compound	functional	remark	result
In0.0625Ga0.9375As0.5625Sb0.4375/Al0.75Ga0.25As0.5Sb0.5 heterojunction grown on InP(001)	HSE06+SOC	-	ΔE_c (second layer relative to the first layer) 0.575 eV; ΔE_v (first layer relative to the second layer) 0.334 eV; calculated bandgap of the first layer 0.648 eV; calculated bandgap of the second layer 1.56 eV
Si1−xGex (x = 0.03125)/Si heterojunction grown on Si0.25Ge0.75(001)	HSE06+SOC	-	ΔE_c (second layer relative to the first layer) -0.0211 eV; ΔE_v (first layer relative to the second layer) 0.0198 eV; calculated bandgap of the first layer 0.629 eV; calculated bandgap of the second layer 0.627 eV
BiAlO3/NaSbO3 heterojunction grown on CaTiO3(001)	a dielectric-dependent hybrid+SOC	this method failed a lab check: barrier for electrons	ΔE_c (second layer relative to the first layer) -0.624 eV
InP/Al0.0625Ga0.9375As0.5Sb0.5 heterojunction grown on InP(001)	HSE06+SOC	-	ΔE_c (second layer relative to the first layer) 0.223 eV; ΔE_v (first layer relative to the second layer) -0.783 eV; calculated bandgap of the first layer 1.38 eV; calculated bandgap of the second layer 0.824 eV